r2SCAN+rVV10 gives wurtzite-type AlN with lanthanum substituted on 33.3% of the cation sites ((0001) growth plane, +2% biaxial strain, disorder represented by a single quasi-random Al$_{32}$La$_{16}$N$_{48}$ supercell) an effective CN of Al of 3.9, an average bond distance of Al to its bonded neighbors of 1.942 Å, an effective CN of La of 4.1, an average bond distance of La to its bonded neighbors of 2.388 Å, an effective CN of N of 3.0 and an average bond distance of N to its bonded neighbors of 1.968 Å.

r2SCAN on HSE06 geometries predicts that interstitial N in monoclinic HfO2 [P21/c] (charge +2, spin 1/2, about C1 symmetry, nucleus: O with 1 N at 1.36 Å and 3 Hf at 2.24 to 2.42 Å, 1.36 Å from the atom with the most spin) has an e²qQ/h for ¹⁷O of -11.9 MHz and a N↑ − N↓ in the atom's Voronoi cell of 0.114 electrons.

ωB97M-V/SMD//B3LYP-D4 gives the third transition state in the aqueous cleavage of the Si-N bond of Si(NH2)2-NH in the ring Si(NH2)2NH(SiH2NH)2 (a cluster model of silicon nitride) by acid hydrolysis with H3O⁺ (3 further explicit waters, etchant at 1 mol/L, associative path; at this point: 2 H transfers) a bond order (Wiberg) of the Si–N linkage to the departing fragment of 0.62, a net atomic charge of the silicon centre from intrinsic atomic orbitals of 1.73 e and a net atomic charge of the leaving N from IAO population analysis of -1.20 e.

LAK on r2SCAN geometries gives a Ga atom (bonded to 5 O; 2.67 Å from the defect) at interstitial H (charge +1; as a hydroxyl; nearest metals Ga at 2.3 Å, Ga at 2.4 Å, Zn at 2.4 Å, Ga at 2.7 Å and Ga at 2.8 Å) in a-Ga-Zn-O (cation ratio Ga:Zn = 5:1) (remark: such values missed their lab check; a learned potential made the glass) a ⁷¹Ga NMR quadrupolar coupling parameter C_Q of -17.0 MHz.

PBEsol predicts that sulfur at the Σ5 (310)[001] symmetric tilt grain boundary in fcc copper (areal solute density 1/0.81 nm⁻²) (remark: only its sign in r2SCAN was checked against measurements) has a Rice-Wang change in work of separation per solute atom, solute left in its as-cleaved position (negative if embrittling) of -1.51 eV.

a collision-limit estimate on CCSD(T)//PBE0-D3(BJ) gives the gas-phase reaction PH2(NH2) → PH2 + NH2 (remark: not checked against measurements) a log₁₀ of the upper-bound high-pressure-limit rate coefficient in s⁻¹ at 200 °C of -16.6, a log₁₀ of the upper-bound high-pressure-limit rate coefficient in s⁻¹ at 300 °C of -10.6 and a log₁₀ of the upper-bound high-pressure-limit rate coefficient in s⁻¹ at 400 °C of -6.4.

RPBE//r2SCAN+rVV10 predicts that the reaction Ge2H6(g) + H* → GeH3* + GeH4(g) (exchange with a surface group; the molecule's Ge atom gives one of its own H atoms to the leaving group, and takes the surface's) at a surface Ge atom on H-passivated Ge(110) (1.36 nm² slab cell) (remark: not checked against measurements) has an adsorption energy before reaction (negative if bound) of 0.17 eV, an E(separated products) − E(separated reactants) of 0.05 eV, a reaction energy from separated reactants to adsorbed products, before desorption of 0.15 eV and a desorption energy of the gas-phase product of -0.10 eV.

PBEsol predicts that fluorine on the nitrogen site paired with a nitrogen-site vacancy in theta-TaN (at the global minimum of its migration energy profile) (remark: a rival form or path lies close; a doubtful electronic state; not checked against measurements) has a V$_{rel}$ of 2.9 Å^3.